Simulation summary

[PBEsol] GaAl2N3 [No. 156], +1% biaxial strain in the (0001) plane: direction-averaged hole mass m_h (harmonic mean) = 0.743 m_e, energy relative to the unstrained structure = 2.836 meV/atom, average in-plane stress (tensile positive) = 4.300 GPa
[GFN1-xTB (tight binding)] W4S3Se5 [No. 156], +1% biaxial strain in the (0001) plane: direction-averaged hole mass m_h (harmonic mean) = 0.677 m_e, energy relative to the unstrained structure = 2.370 meV/atom, average in-plane stress (tensile positive) = 2.069 GPa